rev-vdW-DF2 predicts that the band of the Si-O stretch of OH bonded to Si (mixed with the bend of OH bonded to Si; motion of the slab's own bonds; one mode per cell) at the reacting site before the step O-Hf(OMe)3* + H2S → O-Hf(OMe)2(SH)* + MeOH (earlier: Hf(OMe)4 monomer binds at O-H and loses OMe as MeOH) on α-cristobalite SiO2(101) surface with 4.9 single silanol groups per nm² (slab model with a cell area of 1.6 nm²) (remark: not checked against measurements) has an absolute IR intensity A per cell (E-field perpendicular to the surface) of 0.0 km/mol.